Crystal & Symmetry & System & Functional & Result \\
\hline
MgLa3O & Pmmm, #47 & - & DFT (r2SCAN) & compression modulus 44 GPa \\
Y2ScZn6Al6 & Fmmm, #69 & uniaxially strained by +2.4% along [001], zero transverse strain & r²SCAN+rVV10 & calculated band gap Eg 0.00 eV \\